crystal & space group & case & method & result \\
\hline
barium copper hafnium selenide (Ba$_{2}$Cu$_{2}$HfSe$_{5}$) & C2/m, monoclinic & (31$\bar{1}$) surface & r²SCAN+rVV10 & surface energy γ 0.5 J/m2 \\
hexagonal gallium(III) sulfide & - & Mg-for-Ga substitution & r²SCAN, against HSE06's band edges & acceptor level above the VBM 0.94 eV; ionisation energy of the defect's deepest level with respect to the closer band edge 0.94 eV \\
Pt2Ga2Al & P-3m1 & - & r2SCAN & shear modulus 60 GPa; E 160 GPa \\
zinc-blende ZnS & - & (110) surface & the study of adsorption in HSE06 (starting from r²SCAN's structures) & HSE06 adsorption energy of O 2.56 eV; HSE06 adsorption energy of S 1.05 eV; oxygen adsorption energy minus sulfur adsorption energy with the HSE06 hybrid functional 1.51 eV \\
Na$_{2}$Y(CO$_{3}$)F$_{3}$ & Pbca, orthorhombic & - & r²SCAN+rVV10 & net magnetic moment μ 0.0 μB per atom \\
Pt$_{6}$Cu$_{5}$In intermetallic & P2/m, monoclinic & - & r2SCAN & shear modulus 63 GPa; E 170 GPa \\
hafnium aluminum carbide (Hf$_{3}$Al$_{3}$C$_{5}$) & P6$_{3}$/mmc, hexagonal & - & r2SCAN & volume per atom 12 A^3/atom \\
Zr3Al3C5 & P63/mmc & (0001) surface & BEEF-vdW, on RPBE's structures & CO adsorption energy (BEEF-vdW) -1.44 eV \\
CuHg$_{2}$BTe$_{4}$ & I$\bar{4}$, tetragonal & - & r²SCAN+rVV10 & volume per atom 27 A^3/atom \\
CdZnSe2 & P-4m2 & - & r²SCAN+rVV10 & hydrogenic donor binding energy 16.5 meV; effective Bohr radius of a hydrogenic donor 44.8 Å; static relative permittivity ε$_{r}$ screening a point charge 9.7 \\
vanadium boride (V$_{54}$B) & P4/mmm, tetragonal & spin-restricted & r2SCAN & density 6.32 g/cc; cohesive energy 4.70 eV per atom; DOS at the Fermi level 1.506 per eV per atom \\
lithium copper antimonide (LiCuSb) & F$\bar{4}$3m, cubic & - & r2SCAN & volume per atom 18 A^3/atom \\